Computed values

LiVN2 (space group R-3m) / r²SCAN / magnetic moment 0.00 μB per atom
NaPaO3 (space group R-3) / PBEsol / magnetic moment 0.00 μB per atom
Li3CdO (space group R3m) / r²SCAN / magnetic moment 0.00 μB per atom
Sc3CoC4 (space group Immm) / r²SCAN / magnetic moment 0.00 μB per atom
Th3Tc2Ge3 (space group Cmcm) / r²SCAN / magnetic moment 0.00 μB per atom
La5LuIn2 (space group Pmmm) / r²SCAN / magnetic moment 0.00 μB per atom
Sc2Ta4O2Se11 (space group P-1) / PBEsol / magnetic moment 0.00 μB per atom
KHgAs (space group P63/mmc) / r²SCAN+rVV10 / magnetic moment 0.00 μB per atom
sodium orthovanadate (space group I-42m) / r²SCAN / magnetic moment 0.00 μB per atom
B2 TbTl / r²SCAN (remark: 4f moments left out) / magnetic moment 0.00 μB per atom
ThCd3 (space group P6_3/mmc) / r²SCAN / magnetic moment 0.00 μB per atom
TiTa2W (space group Fm-3m) / r²SCAN+rVV10 (remark: the magnetic order is undecided) / magnetic moment 0.00 μB per atom
Zn2(BO3)(OH) (space group P21) / r²SCAN / magnetic moment 0.00 μB per atom
Ca2Pt (space group Fm-3m) / r²SCAN+rVV10 / magnetic moment 0.00 μB per atom
BaAcTe2 (space group P4/mmm) / r²SCAN+rVV10 / magnetic moment 0.00 μB per atom
BaPbTi2O6 (space group R3m) / r²SCAN / magnetic moment 0.00 μB per atom
half-Heusler LiCdP / r²SCAN / magnetic moment 0.00 μB per atom
Sc2TiN3 (space group P-3m1) / r²SCAN / magnetic moment 0.00 μB per atom
TlPd3O4 (space group Fm-3m) / r²SCAN / magnetic moment 0.00 μB per atom
CdIn2I4 (space group P21) / r²SCAN+rVV10 / magnetic moment 0.00 μB per atom
SrAg2ZrF8 (space group I4/mmm) / r²SCAN / magnetic moment 0.00 μB per atom
Ti4MoTe4 (space group I4/m) / PBEsol / magnetic moment 0.00 μB per atom
Y2PtCu (space group Fm-3m) / r²SCAN / magnetic moment 0.00 μB per atom
BaSn3 (space group P6_3/mmc) / r²SCAN+rVV10 / magnetic moment 0.00 μB per atom
RaHBr (space group Pnma) / r²SCAN / magnetic moment 0.00 μB per atom
Li10AuN3 (space group Pmmm) / r²SCAN+rVV10 / magnetic moment 0.00 μB per atom
ordered Ta0.5Nb0.5 (space group Cmme) / r²SCAN / magnetic moment 0.00 μB per atom
Ru3Al2Ge3 (space group P-1) / r²SCAN / magnetic moment 0.00 μB per atom
ThHSe (space group P4/nmm) / r²SCAN+rVV10 / magnetic moment 0.00 μB per atom
BaPt2Ge2 (space group I4/mmm) / r²SCAN / magnetic moment 0.00 μB per atom
ThZn4 (space group I4/mmm) / r²SCAN / magnetic moment 0.00 μB per atom
KPb2 (space group P63/mmc) / r²SCAN / magnetic moment 0.00 μB per atom